crystal; case; theory; remark; result
C-on-Si substitution near the SiO2/4H-SiC interface in polar-face model 3; 1.6 Å deep in 4H-SiC from interface 2, SiO2 on the (000-1) C face, 4-fold C-coordinated site; HSE06; "one site in one model; a metastable level; this method missed its lab check; includes rebonding"; "optical charge-transition level from charge +2 to +1, relative to the 4H-SiC VBM 0.99 eV; E_rel (q: +2 → +1, after the vertical transition) 0.84 eV; mass-weighted structural difference between the equilibrium geometries in charge states +2 and +1 3.8 amu^½ Å"
vacant Si site near the interface of Al2O3 on 4H-SiC(0001); 3.3 Å into 4H-SiC from interface 1 (Si face, (0001), 4H-SiC/Al2O3), site bonded to 4 C; HSE06; "one site in one model; this method missed its lab check"; "optical charge-transition level from charge -1 to -2, relative to the 4H-SiC VBM 2.81 eV; E_rel (q: -1 → -2, after the vertical transition) 0.58 eV; optical charge-transition level from charge -2 to -1, relative to the 4H-SiC VBM 1.78 eV; E_rel (q: -2 → -1, after the vertical transition) 0.45 eV; mass-weighted structural difference between the equilibrium geometries in charge states -1 and -2 1.2 amu^½ Å"